Calculated properties

We ran r²SCAN+D3(BJ)-ATM on a BaZn2Sb2(11-20) slab (space group P-3m1) (4.5 Å film) and found that its ionization potential is 3.9 eV. When an Al4N2PAs(11-20) slab (space group P3m1) (3.5 Å film) is calculated with LDA, the ionization potential is 5.8 eV. We ran rMS-RPBEl on a Si2CGe(100) slab (space group C2) (17.2 Å film) and found that its ionization potential is 4.9 eV. We ran optB88-vdW on the (100) surface of Zn2SnSiAs4 (space group I-42m) (14.2 Å film) and found that its ionization potential is 5.1 eV.